Simulation summary

- amorphous In-Ga-Zn oxide (In:Ga:Zn = 3:1:1), O atom (bonded to 4 In; 2.96 Å from the defect) at an O vacancy holding two H (charge 0; as two H on metals; the missing O was bonded to 3 In; nearest metals In at 2.0 Å, In at 2.2 Å, In at 2.5 Å, Zn at 2.6 Å and In at 3.6 Å): LAK on r²SCAN geometries (remark: such values missed their lab check; a learned potential made the glass) NQCC C_Q for ¹⁷O -2.16 MHz
- amorphous In-Ga-Zn oxide (In:Ga:Zn = 3:1:2), O atom (bonded to 2 In and 2 Zn; 3.70 Å from the defect) at an O vacancy holding one H (charge -1; as H on metal; the missing O was bonded to 4 In; nearest metals In at 1.9 Å, In at 2.0 Å, In at 2.3 Å, In at 2.3 Å and Ga at 3.5 Å): DFT-r2SCAN (remark: such values missed their lab check; a learned potential made the glass; metals trap two of the electrons, and in HSE06 such forms are almost never as stable as charge +1) NQCC C_Q for ¹⁷O 2.10 MHz, electric-field-gradient (EFG) asymmetry η 0.66